Calculations on the (010) face of indium gallium telluride (In3GaTe4) in P-1, triclinic (thickness t = 13.9 Å) with GGA-PBEsol yield a mean nearest-neighbor separation of 2.966 Å, a distance between the top and bottom atomic planes of the slab of 13.82 Å and a minimum nearest-neighbour distance of 2.886 Å.

Calculations on the (10-10) face of α-mercury(II) sulfide (thickness t = 4.8 Å) with HSE (remark: doubtful: a label or description may not fit the structure that was computed) yield an E_vac − E_CBM of 4.34 eV.

With vdW-DF-C09, we obtain for the (100) face of Pb3 Se2 Sn1 Te2 in C2/m, monoclinic (thickness t = 21.6 Å) an ionisation energy of 3.88 eV.

Calculations on a nitrogen-on-oxygen substitution (site 2 of 3) in chromic anhydride in Ama2, orthorhombic (16.7% N doping) with HSE (remark: doubtful) yield a calculated max. energy gap near EF of 2.071 eV, a calculated highest occupied to lowest unoccupied eigenvalue gap of 2.071 eV, a M_tot per cell of 1 μ_B and a highest spin moment of any atom of 0.841 μ_B. In the lab, undoped CrO3 (Ama2) shows an optical gap of 2.0 eV (crystalline).

Calculations on the (001) surface of Sc2InN3 in Immm (19.4 Å film) with rev-vdW-DF2 yield an E_vac − E_CBM of 3.57 eV.

Calculations on the (110) face of rock-salt zinc monoxide (thickness t = 7.7 Å) with BLYP+D3 yield a work function of 4.57 eV. As measured, ZnO (P63mc) has a work function of 4.6 eV.

Calculations on a neutral Sc-on-In antisite in ScInGaAlN4 in P2/m (32-atom cell, from the pure elements) with DFT-LDA (remark: doubtful: it includes the strain energy of another functional's geometry) yield an energy of formation of -4.68 eV.

Calculations on intermetallic Ni3Ag3Al2 in Pmm2, orthorhombic with GGA-PBE yield a formation energy from the elements of -0.10 eV/atom.

Calculations on intermetallic PdPt2Ni12 in C2/m, monoclinic with GGA-PBEsol yield a magnetic moment of 0.59 μB per atom.

With DFT-LDA, we obtain for a neutral vacant nickel site in cobalt nickel silicide (CoNiSi4) in R-3m, rhombohedral (24-atom supercell, referenced to the pure elements) an energy of formation of 2.91 eV.

With GGA-PBEsol, we obtain for the (001) face of niobium molybdenum silicide (Nb2MoSi6) in C222, orthorhombic (thickness t = 6.5 Å) a N(E) within ~0.2 eV of EF of 0.943 states/eV per atom.

Calculations on the (11-20) face of theta-tantalum(III) nitride (thickness t = 5.9 Å) with r²SCAN yield a N(E) within ~0.2 eV of EF of 0.543 states/eV per atom.

Calculations on L12 AlCu3 in Pm-3m with r²SCAN yield a shear modulus (VRH average) of 52.53 GPa, an E_VRH of 141.3 GPa, an alloy formation energy referenced to the Fm-3m phases of aluminum and copper of -184.3 meV per atom, a Voigt-Reuss-Hill Poisson ratio ν_VRH of 0.344, a vL (polycrystal) of 5.441 km/s and a S-wave velocity of the polycrystalline material of 2.650 km/s. As measured, AlCu3 (bcc, Im-3m) has a Young's modulus of 81.4 GPa (polycrystal, 873 K).

With GGA-PBE, we obtain for a neutral copper-on-aluminum antisite defect in copper aluminum gallium oxide (Cu2AlGaO4) in P-3m1, trigonal (32-atom supercell, referenced to the pure elements) an energy of formation of 6.19 eV.

Calculations on a sheet of YBi3O4Cl4 with GGA-PBEsol (remark: doubtful: the cell and its end members may not have kept one structure) yield an E_mix (reference: BiOCl and YOCl sheets of the same type) of 6.518 meV per atom.

Calculations on Al2 As5 B3 In1 Sb1 in Cm, monoclinic with HSE yield a calculated bandgap energy of 1.01 eV.

Calculations on intermetallic Ba4Sr in I4/m, tetragonal with PET-MAD-S 1.6 (machine-learned potential) yield a formation energy from the elements of 0.00 eV/atom.

Calculations on the (010) face of intermetallic Mg2Cu in Fddd, orthorhombic (thickness t = 8.9 Å) with EAM (force field) yield a surface energy γ of 0.65 J/m2.

Calculations on cubic zinc telluride with DFT-LDA yield an a of 6.006 Å, a volumetric mass density of 5.916 g cm⁻³, a mean nearest-neighbor separation of 2.601 Å and a Zn–neighbour distance averaged over the 4 closest atoms of 2.601 Å. Measurements on it find a = 6.1 Å (300 K) and a density of 5.641 g/cm³ (sphalerite type, 298 K, X-ray diffraction).

Calculations on the (10-10) face of intermetallic CoCu in P63/mmc, hexagonal (thickness t = 6.4 Å) with GGA-PBEsol yield a work function of 4.90 eV.

With r²SCAN, we obtain for the (100) face of rhodium nickel arsenide (RhNiAs) in P4/nmm, tetragonal (thickness t = 5.3 Å) (remark: doubtful) a N(E) within ~0.2 eV of EF of 0.628 states/eV per atom.

With PET-OMat-S (machine-learned potential), we obtain for zirconium nickel germanide (ZrNiGe2) in Pmn21, orthorhombic a cell volume per atom of 16.6 Å³ per atom.

With GGA-PBEsol, we obtain for tantalum niobium nitride (Ta5NbN6) in P-6, hexagonal a N(E) within ~0.4 eV of EF of 0.109 states/eV per atom.

Calculations on the (001) surface of NaH in Fm-3m (16.8 Å film) with GGA-PBE yield a calculated smallest valence-to-conduction band gap at the same k-point of 3.831 eV.

With AM05, we obtain for Pb substituting for Hf (next to 3 C and 3 N) in CrHf2CN2 in P3m1 (25% Pb) a N(E) within ~0.4 eV of EF of 0.312 states/eV per atom, a spin polarisation near the Fermi level of 24.77 %, a M_tot per cell of 4.508 μ_B and a highest spin moment of any atom of 2.257 μ_B.

With DFT-LDA, we obtain for the (0001) face of ilmenite lithium metaniobate (thickness t = 13.9 Å) a mean nearest-neighbor separation of 1.911 Å, a distance between the top and bottom atomic planes of the slab of 12.21 Å and a minimum nearest-neighbour distance of 1.877 Å.

Calculations on a neutral tellurium-on-bismuth antisite defect in a sheet of Bi2 S1 Te2 (simulation box of 35 atoms) with HSEsol yield a calculated max. energy gap near EF of 1.001 eV, a calculated highest occupied to lowest unoccupied eigenvalue gap of 0.000 eV, a M_tot per cell of 1 μ_B and a highest spin moment of any atom of 0.072 μ_B.

Calculations on a neutral molybdenum-on-tungsten antisite defect in Cl2 Mo1 P2 W1 in P3m1, trigonal (biaxially strained by +2.25% in the (0001) plane, supercell of 24 atoms, pure-element chemical potentials) with rev-vdW-DF2 (remark: doubtful: it includes the strain energy of another functional's geometry) yield an energy of formation of -0.43 eV.

With PBEsol+D3, we obtain for a selenium-on-chlorine substitution (next to 4 Cs and 2 Rb) in cesium rubidium chloride (CsRbCl2) in P4/mmm, tetragonal (1 out of 16) a M_tot per cell of 1 μ_B and a highest spin moment of any atom of 0.859 μ_B.

With r²SCAN, we obtain for a neutral F vacancy in AgHF2 in R-3m (52-atom cell) a M_tot per cell of 1 μ_B and a highest spin moment of any atom of 0.058 μ_B.

With GGA-PBEsol, we obtain for the (001) face of metallic silver in Fm-3m, cubic (thickness t = 6.1 Å) a surface energy γ of 1.13 J/m2. In the lab, Ag (Fm-3m) shows a mean surface energy of 1.14 J/m² (crystal-vapor).

Calculations on the (010) surface of Li2CuO2 in Immm (7.4 Å film) with GGA-PBE (remark: doubtful: it includes the strain energy of another functional's geometry) yield a surface energy γ of 0.61 J/m2.